Simulation summary

## (0001) Hg2Pd9Ca surface (R-3m)
r2SCAN results
surface energy: 0.99 J/m²

## Zr3Te2 (I4/mmm)
rev-vdW-DF2 results
volume: 25.1 Å³ per atom